H-passivated Si(001)-2×1, band of the Si-B stretch of BH2 bonded to two Si (mixed with the wag of BH2 bonded to two Si; motion of the slab's own bonds; the higher in wavenumber of 2 such; one mode per cell) at the reacting site after the step BH3(g) + H* → BH2* + H2(g) (at a surface Si atom), 2.4 nm² surface cell; GGA-PBEsol (remark: not checked against measurements; the product may have lower forms); infrared intensity (per cell, field normal to the surface) 0.3 km/mol
OH-terminated amorphous SiO2 (4.1 OH nm⁻²), band of the bend of OH bonded to Si (mixed with the Si-O stretch of OH bonded to Si; motion of the slab's own bonds; the lower in wavenumber of 2 such; one mode per cell) at the reacting site before the step O-H* + SiMe3Cl → O-SiMe2Cl* + CH4, 1.5 nm² surface cell; r2SCAN+rVV10 (remark: not checked against measurements; one small patch, and a learned potential made the glass; less sure, as it couples to atoms that were held); infrared intensity (per cell, field normal to the surface) 20 km/mol